DFT results

| Formula | Case | Method | Hafnium–oxygen separation along the bond to the leaving group [Å] |
|---|---|---|---|
| the second intermediate in the aqueous cleavage of the Hf-O bond of HfF3-OHf(OH)3 (a cluster model of HfO2) by HF2⁻ | 3 further explicit waters, etchant at 1 mol/L, a path on which the metal first binds the new group; at this point: with the bond whole and a new group other than water on the metal | B3LYP-D4/C-PCM | 2.184 |